Compound; Symmetry; System; Theory; Remark; N(E) within ~0.2 eV of EF [states/eV per atom]
L11 CuNi; #166; (11-20) facet, 5.0 Å slab; DFT (PBEsol); doubtful; 1.391